First-principles data

When the band of the Hf-Cl stretch of Cl bonded to Hf (one mode per cell) at the reacting site before the step O-H* + (O)2HfCl2* → (O)3HfCl* + HCl (earlier: HfCl4 binds at O-H and loses Cl as HCl, then the grafted group loses Cl as HCl to another O-H) on hydroxyl-covered (0001) face of alpha-Al2O3 with 15.3 bridged OH groups/nm² (1.4 nm² per periodic cell) is calculated with r²SCAN+rVV10 (remark: such values missed their lab check in r2SCAN+rVV10; less sure, as it couples to atoms that were held), the wave number (harmonic) is 329 1/cm and the harmonic band position after H → D exchange is 328 1/cm.